DFT results

Within r²SCAN, an atomically thin sheet of In₃GaTeSe₃ (remark: doubtful) is found to have an EA of 4.42 eV. Within HSE, the (100) surface of Cs2TiClBr5 [I4mm] (3.7 Å film) is found to have an EA of 3.99 eV. Within r²SCAN+rVV10, an atomically thin sheet of V₂CdCl₆ [C2/m] (2 layers) (remark: not the ground state) is found to have an EA of 3.23 eV. Within GGA-PBEsol, CsBi₂F₇(100) surface [Cmmm] (7.3 Å film) is found to have an EA of 2.82 eV. A V(S)× center (site 5 of 5) in a sheet of WMo₂S₅Te (27-atom cell) was studied in r²SCAN (remark: doubtful), where its EA equals 4.28 eV. The (001) surface of Ba4GeBr4 [C2/m] (10.0 Å film) was studied in r²SCAN, where its EA equals 2.34 eV. Within r²SCAN, RuCoPbO₆(112̄0) surface [P312] (10.1 Å film) (remark: doubtful) is found to have an EA of 6.08 eV. An atomically thin sheet of PdSe₆I₂ [P1̄] (4 layers) was studied in LDA, where its EA equals 4.90 eV. Sr₅S₄Se(100) surface [C2/m] (18.4 Å film) was studied in HSE, where its EA equals 2.37 eV. The (010) surface of MgMnF4 [C2/c] (10.8 Å film) was studied in HISS, where its EA equals 2.20 eV. Within TASK, Li₂Ba₂SbBi(112̄0) surface [P6̄m2] (12.3 Å film) is found to have an EA of 1.45 eV. Within LDA, SrBe₂P₂(101) surface [I4/mmm] (10.5 Å film) is found to have an EA of 4.25 eV. Within r²SCAN, Rb₂TlBr₃(001) surface [Immm] (21.5 Å film) is found to have an EA of 1.00 eV. Within r²SCAN, the (0001) surface of CdO [P63/m] (7.4 Å film) is found to have an EA of 4.67 eV. A sheet of InSe3 [P1] (1 layer) was studied in PBEsol+D3(BJ) (remark: doubtful), where its EA equals 4.17 eV. SrCaO₄(010) surface [C2/m] (9.5 Å film) was studied in HISS, where its EA equals 0.64 eV. An atomically thin sheet of Sb₂SeTe₂ [P1̄] (2 layers) was studied in rev-vdW-DF2, where its EA equals 4.73 eV. double perovskite LiLa₂NbO₆(010) surface (5.8 Å film) was studied in r²SCAN, where its EA equals 1.48 eV. Within PBEsol+D3(BJ), the (10-11) surface of CaZn2Bi2 [P-3m1] (10.4 Å film) is found to have an EA of 3.76 eV. Within LAK, the (010) surface of Pb3S2Se [P21/m] (8.4 Å film) is found to have an EA of 2.97 eV. KCaBiI₆(112̄0) surface [P312] (3.9 Å film) was studied in HSE, where its EA equals 3.88 eV. The (010) surface of Ba3NF3 [P21/m] (6.0 Å film) was studied in LDA, where its EA equals 1.34 eV. ScAlN₂(112̄0) surface [P3m1] (8.3 Å film) was studied in optB88-vdW, where its EA equals 2.04 eV. The (110) surface of Rb2NaNiF6 [Fm-3m] (11.8 Å film) was studied in r²SCAN+rVV10, where its EA equals 6.16 eV. Cu₂HgGeSSe₃(010) surface [Cm] (16.1 Å film) was studied in GGA-PBEsol, where its EA equals 4.94 eV. MgAc₂O₄(100) surface [I4/mmm] (9.8 Å film) was studied in r²SCAN, where its EA equals 1.37 eV. A sheet of TaMoSe3Te [Cm] (1 layer) was studied in r²SCAN+D3(BJ), where its EA equals 5.09 eV. CdPo(110) surface [F4̄3m] (11.8 Å film) was studied in HSE, where its EA equals 4.09 eV. Within r²SCAN, rutile HfO₂(001) surface [P4₂/mnm] (8.0 Å film) is found to have an EA of 1.66 eV. Experiment gives HfO2 (phase not stated) an electron affinity of 2.5 eV. InGaO₂(112̄0) surface [R3̄m] (9.0 Å film) was studied in HSE, where its EA equals 4.05 eV. SC16 GaAs(001) surface (3.5 Å film) was studied in GGA-PBEsol, where its EA equals 3.89 eV. When GaAs (cubic, F-43m) is measured, the electron affinity is 4.07 eV. A (10-11) film of Na2Li2PbSb2 (about 8 Å thick (on the ordered crystal's own axes)) was studied in r²SCAN, where its EA equals 3.24 eV.